Simulation summary

When Pt7Cu4 (P-1) is calculated with vdW-DF-cx (remark: doubtful: it includes the strain energy of another functional's geometry), the formation enthalpy is -0.09 eV/atom. When a sheet of Sn2ZrF8 (C2/m) (1 layer) is calculated with r²SCAN+rVV10 (remark: doubtful: it includes the strain energy of another functional's geometry), the formation enthalpy is -3.11 eV/atom. When monoclinic Sb6S4Te5 (No. 8) is calculated with LDA (remark: doubtful: it includes the strain energy of another functional's geometry), the formation enthalpy is -0.17 eV/atom. We ran rVV10 on trigonal Ca6SO2Cl6 (No. 162) and found that its formation enthalpy is -2.64 eV/atom. We ran PBEsol+D3 on triclinic SnIn5Sb3Te (No. 1) (remark: doubtful: it includes the strain energy of another functional's geometry) and found that its formation enthalpy is -0.09 eV/atom. We ran r²SCAN on antiperovskite Sr3SnO (Pm-3m) and found that its formation enthalpy is -1.71 eV/atom. When Sr3CaN2H2 (R-3m) is calculated with PET-OMAD-S (machine-learned potential), the formation enthalpy is -0.74 eV/atom. We ran r²SCAN on orthorhombic Sc2YN3 (No. 63) and found that its formation enthalpy is -1.98 eV/atom. When orthorhombic VNb2ZrN4 (No. 44) is calculated with MACE-MPA-0 (machine-learned potential), the formation enthalpy is -1.20 eV/atom. When Ti5NbTa2C6 (Amm2) is calculated with r²SCAN, the formation enthalpy is -0.88 eV/atom. We ran r²SCAN on trigonal CrMgRbCsH6 (No. 156) and found that its formation enthalpy is -0.26 eV/atom. When tetragonal GaAgMgCaSe4 (No. 82) is calculated with SOGGA, the formation enthalpy is -0.86 eV/atom. We ran r²SCAN+D3(BJ)-ATM on MgBeSe2 (Cm) and found that its formation enthalpy is -1.14 eV/atom. When tetragonal Pd4ZrHf2As4 (No. 121) is calculated with HSE, the formation enthalpy is -0.89 eV/atom. When monoclinic IrNb2S6 (No. 12) is calculated with rev-vdW-DF2, the formation enthalpy is -0.94 eV/atom. We ran HSE on orthorhombic Sn2CeLi (No. 63) (remark: doubtful: it includes the strain energy of another functional's geometry) and found that its formation enthalpy is -0.86 eV/atom.